Computed values

Compound	Case	Theory	Remark	Vacuum level offset ΔE_vac (positive polar face minus negative polar face) [eV]
isolated GaN(0001) slab of 10 cation planes built from the P6_3mc wurtzite phase	2×2 slab, positive and negative faces covered with OH⁻ and H⁺, respectively, at 3 per 35 Å² each	r2SCAN on r2SCAN+rVV10 geometries	not checked against measurements; sensitive to the arrangement of H	1.25
a free-standing (111) film of 5 cation layers cut from polar orthorhombic (Pca21) Hf0.5Zr0.5O2	polar axis c, Hf and Zr in alternate planes, with 1 × (O²⁻ added on the positive face and O²⁻ taken off on the negative face) per 45 Å² cell	PBEsol on r2SCAN+rVV10 geometries	not checked against measurements	0.25
polar o-phase (Pca21) HfO2 (011) film with 12 layers of metal ions and vacuum on both sides	polar axis along c, clean surfaces	r2SCAN+rVV10	not checked against measurements; it may have no barrier to the lower form; only metastable	-3.52